Calculated properties

MnCoF₆ [#148] / MACE-MPA-0 (machine-learned potential) (remark: not the ground state) / polycrystalline shear modulus in the Voigt-Reuss-Hill approximation 32.54 GPa / Hill-averaged Young's modulus 75.38 GPa / single-crystal elastic constant C11 69.83 GPa / single-crystal elastic constant C12 2.23 GPa / single-crystal elastic constant C13 28.25 GPa / single-crystal elastic constant C33 88.48 GPa
alpha-quartz GeO₂ [#152], -3% uniaxial strain along [0001], other dimensions held / HSE06 / calculated direct band gap 5.669 eV [experiment: unstrained GeO2 (hexagonal, quartz type, P3121): band gap = 6.6 eV]
YFeIn [#12] / r2SCAN / net magnetic moment μ 0.67 μB per atom
Ca₆AlSnO₂ [#225], -1.5% biaxial strain in the (001) plane / r2SCAN / mass density 3.138 g/cm3 / avg. NN distance rNN 2.588 Å / distance from tin to the closest atom in its first coordination shell 3.362 Å / maximum distance from Sn to its first-shell neighbors 3.412 Å / strain component in the direction normal to (001) 1.445 %
Be₂HgZnS₄ [#8] / HSE06 / calculated direct band gap 2.849 eV
HfS₃ [#63] / r2SCAN / mh* (harmonic average over directions) 0.923 m_0
rhombohedral perovskite KNbO₃ / LDA (remark: doubtful) / mh* (harmonic average over directions) 1.369 m_0
Ni₂Cu₃ [#71] / PBEsol / ΔEf 0.01 eV atom⁻¹
fcc Co / PBEsol / Debye characteristic temperature from elastic data 533.1 K [experiment: Debye temperature = 410 K (cubic)]
Sr4In2Zn6Sn3Ge5 [Fmm2], +1.5% biaxial strain in the (001) plane, other dimensions held / HISS / mean density of states in a window of roughly ±0.4 eV centred on EF 0.156 states/eV per atom
Sc4ZrFe5 [P4/mmm], at 2 GPa / CHGNet 0.3.0 (machine-learned potential) / mean atomic volume 15.0 Å³/atom
Sc₂SeTe₂ [#166], +1.6% biaxial strain in the (0001) plane / LDA / mean density of states in a window of roughly ±0.2 eV centred on EF 0.106 states/eV per atom / E_strained − E_unstrained 3.572 meV per atom / average in-plane stress (tensile positive) 1.503 GPa
Cs₂YbBrCl₃ [#63] / MACE-MPA-0 (machine-learned potential) / polycrystalline shear modulus in the Voigt-Reuss-Hill approximation 9.74 GPa / Hill-averaged Young's modulus 24.23 GPa / frequency of the highest optical mode at Γ in the computed cell 248.4 cm⁻¹ / energy relative to the Immm ordering -27.95 meV per atom / ν_VRH 0.244 / longitudinal wave velocity of the polycrystalline aggregate 2.716 km/s
Cu₉Zn₂Ge [#123] / LDA / mean density of states in a window of roughly ±0.4 eV centred on EF 0.279 states/eV per atom
ZrMnZn₃Hg [#160], +2.4% uniaxial strain along [0001], other dimensions held / PBEsol / calculated band-gap energy 0.00 eV
HfZr₃N₄ [#12], +1.5% uniaxial strain along [100], other dimensions held / vdW-DF2 / mean density of states in a window of roughly ±0.2 eV centred on EF 0.361 states/eV per atom / E_strained − E_unstrained 3.114 meV per atom / axial stress under uniaxial loading (tensile positive) 5.309 GPa